First-principles data

* low-density amorphous InGaZnO4 (5.24 g/cm³), O atom (bonded to 2 Ga and 1 Zn; 3.58 Å from the defect) at an O vacancy holding two H (charge +2; as one H on metal and a hydroxyl; the missing O was bonded to 2 Ga and 1 Zn; nearest metals Ga at 1.7 Å, Ga at 1.9 Å, In at 4.0 Å, Ga at 4.0 Å and Zn at 4.2 Å): HSE06 on r²SCAN geometries (remark: such values missed their lab check; a learned potential made the glass) ¹⁷O C_Q 5.12 MHz